Calculated properties

r2SCAN+SOC run on Ba2Ga3Al [Fmmm], neutral Ba interstitial, 24-atom cell finished: mean density of states in a window of roughly ±0.4 eV centred on E_F = 0.482 states/eV per atom
r²SCAN run on CaMgGa2Al intermetallic [I-4m2], (100) surface, film 8.5 angstroms in thickness (remark: doubtful) finished: mean density of states in a window of roughly ±0.2 eV centred on E_F = 0.358 states/eV per atom